{"compound": "a-In–Ga–Zn–O with cation ratio In:Ga:Zn = 3:1:2", "system": "O atom (bonded to 1 In, 1 Ga and 2 Zn; 2.79 Å from the defect) at an O vacancy (charge +2; the missing O was bonded to 1 In and 3 Zn; nearest metals Zn at 2.2 Å, In at 2.3 Å, Zn at 2.5 Å, Zn at 2.5 Å and Zn at 3.4 Å)", "method": "HSE06 on r2SCAN geometries", "remark": "such values missed their lab check; a learned potential made the glass", "¹⁷O NMR quadrupolar coupling parameter C_Q [MHz]": 2.45}